Computed values

neutral Ta–O bond hydrolysis in TaO(OH)2–OTaO(OH)2 (Ta2O5 cluster model) in water, extra explicit H2O: 3, medium: pure water, reaction: hydrolysis; ωB97M-V/SMD//B3LYP-D4 (remark: this method missed its lab check; includes the metal's uptake of water; the metal may hold too few waters; forms with a further bridge, which can be much lower, were left out); complexation free energy at 25 °C (reactant complex minus separated reactants) -94.5 kJ mol⁻¹; free energy of the activated complex relative to the isolated reactants, Ta-O rupture and H transfer, 25 °C -38.3 kJ mol⁻¹
Sn-N bond breaking by aqueous H3PO4 etchant on surface-oxidized Sn nitride (surface cluster model Sn(OH)3-NHSn(OH)3), microsolvated by 3 extra waters, 1 mol/L etchant, metal binds the entering ligand first; PBE0-D3(BJ)/SMD//B3LYP-D4 (remark: this method missed its lab check; includes the metal's uptake of water; the metal may hold too few waters; forms with a further bridge, which can be much lower, were left out); complexation free energy at 25 °C (reactant complex minus separated reactants) -102.8 kJ mol⁻¹; Gibbs energy of activation for TS1 measured from the separated reactants (Sn-O formation and H transfer, 25 °C) -91.4 kJ mol⁻¹; ΔG_PC relative to isolated reactants (T = 25 °C) -135.2 kJ mol⁻¹
acid-hydrolytic Si-H bond rupture in the SiH(GeH3)2-H cluster of SiGe with H3O⁺ in water, 1 M etchant, +3 explicit H2O, direct reaction, no adduct formed; r²SCAN-D4/SMD//B3LYP-D4 (remark: this method missed its lab check; probably too high, as the hydronium must stay beside the bond); complexation free energy at 25 °C (reactant complex minus separated reactants) 34.5 kJ mol⁻¹; Gibbs energy of activation Δ‡G from separated reactants (silicon–oxygen bond formation, silicon–hydrogen bond cleavage and 3 hydrogen transfers, T = 25 °C) 124.5 kJ mol⁻¹; ΔG_PC relative to isolated reactants (T = 25 °C) -10.2 kJ mol⁻¹
OH⁻ attack on the Ge-O bond of GeH3-OH in water, associative attack at 1 molar etchant, with 3 more water molecules included explicitly; ωB97M-V/C-PCM//B3LYP-D4 (remark: this method missed its lab check); complexation free energy at 25 °C (reactant complex minus separated reactants) 5.7 kJ mol⁻¹; Gibbs energy of activation for TS1 measured from the separated reactants (Ge-O formation and H transfer, 25 °C) 32.1 kJ mol⁻¹; ΔG of the adduct intermediate with respect to the separate reactants at 25 °C 21.8 kJ mol⁻¹; free energy of the second transition state (Ge–O bond breaking and hydrogen transfer) with respect to the isolated reactants at 25 °C 32.2 kJ mol⁻¹; ΔG_PC relative to isolated reactants (T = 25 °C) 4.2 kJ mol⁻¹